{"formula": "Si–C scission (cluster: SiF3-CH3, model for: low-k OSG, etchant: aq. OH⁻)", "case": "1 further explicit water, etchant at 1 mol/L, associative path", "xc": "ωB97M-V/C-PCM//B3LYP-D4", "remark": "this method missed its lab check; the change with temperature is unreliable; with so few waters the separated reactants lie too high, so the etchant seems too reactive", "log10 of the Eyring rate per bond in s⁻¹ (80 °C, 1 mol/L of etchant)": -9.1}
{"formula": "gaseous TaO2⁻", "case": "singlet, anion of: tantalum dioxide", "xc": "ωB97X-D3(BJ)", "harmonic wavenumber (mode 1 of 3 in ascending order) [cm-1]": 301, "harmonic wavenumber (mode 2 of 3 in ascending order) [cm-1]": 909, "harmonic wavenumber (mode 3 of 3 in ascending order) [cm-1]": 985}
{"formula": "subsurface interstitial C under the Pd(100) surface", "case": "1.6 C atoms/nm², most stable site 2.15 to 4.3 Å deep", "xc": "RPBE on rescaled rev-vdW-DF2 geometries", "remark": "the same calculation in rev-vdW-DF2 missed its lab check on pure metals", "absorption energy (C taken from gaseous CH4 minus 2 H2, negative if exothermic) [eV]": 1.78, "energy relative to C on the surface [eV]": 0.61}
{"formula": "monolayer of NbOBr2 isostructural with NbOI2", "case": "uniform polarization reversal at fixed lattice", "xc": "DFT-PBEsol", "remark": "not checked against measurements", "switching barrier [meV per 8-atom cell]": 11.22}
{"formula": "gas-phase reaction InCl2(NEt2) → InCl2(NHEt) + C2H4", "xc": "ωB97M-V//PBE0-D3(BJ)", "remark": "not checked against measurements", "reaction enthalpy at 298 K [kJ/mol]": 76.8, "Gibbs energy of reaction at 298 K and 1 bar [kJ/mol]": 28, "Gibbs energy of reaction at 500 K and 1 bar [kJ/mol]": -7, "Gibbs energy of reaction at 700 K and 1 bar [kJ/mol]": -41}
{"formula": "gas-phase reaction Zr(N(CH3)2)4 + SiH3OH → Zr(N(CH3)2)3(OSiH3) + HN(CH3)2", "case": "second reactant: a molecular model of a lone silanol, in its smallest model; surface modeled: silica", "xc": "r2SCAN-D4//ωB97X-D3(BJ)", "remark": "not checked against measurements", "reaction enthalpy at 298 K [kJ/mol]": -96.8}
{"formula": "amorphous SiO2 with 4.1 OH per nm²", "case": "reaction C8H11O3Si* + H* → C8H12O3Si at a full inhibitor layer of trimethoxy(phenyl)silane (bound by SiPh(OMe)3 + H* → SiC8H11O2* + CH4O; 2.1 per nm²), 1.45 nm² cell", "xc": "rev-vdW-DF2//r2SCAN+rVV10", "remark": "r2SCAN+rVV10 missed its lab check on layers' densities and losses; one patch of a glass that a learned potential made; the reference surface relaxed to a lower form; the slab has a lower form", "activation barrier [eV]": 1.59, "reaction energy (to the adsorbed products) [eV]": 1.59, "reaction energy (to the separated products) [eV]": 2.61, "desorption energy of the gaseous product [eV]": 1.03}
{"formula": "brookite TiO2 with 1 Al for Ti and 1 Ta for Ti in 16 formula units", "case": "most stable configuration found, fully relaxed cell", "xc": "DFT-PBEsol", "remark": "the same calculation in r2SCAN+rVV10 missed its lab check; these methods wrongly put other TiO2 phases below rutile; the brookite cell's phonons weren't tested", "energy relative to the rutile phase [meV per formula unit]": -31.4}
{"formula": "Cu/Co(0001) (single adatom, 3% biaxial tensile strain)", "xc": "RPBE", "remark": "not checked against measurements", "hopping diffusion barrier in the easiest direction [eV]": 0.069}
{"formula": "gas-phase dissociation Ru(chd)(CO)3⁺ → Ru(chd)(CO)2⁺ + CO", "case": "chd: 1,3-cyclohexadiene", "xc": "ωB97M-V//ωB97X-D3(BJ)", "remark": "not checked against measurements; far from the other functionals", "dissociation energy at 0 K [eV]": 0.96}
{"formula": "gas-phase bond fission of S(O)H yielding SO + H", "xc": "PBE0-D3(BJ)//ωB97X-D3(BJ)", "remark": "not checked against measurements", "bond dissociation energy at 0 K [eV]": 2.44}
{"formula": "Si(100)-(2×1), with one H on each dimer atom", "case": "band of the rock of CH2 bonded to C and Si (mixed with the symmetric Si-O stretch of O bonded to C and Si; 2 modes per cell) at the reacting site after the step Si-H* + Si(nPr)(OMe)3 → Si-Si(nPr)(OMe)2* + MeOH, 1.2 nm² cell", "xc": "r2SCAN+rVV10", "remark": "the product may have lower forms", "share of the named motion in the band [%]": 37}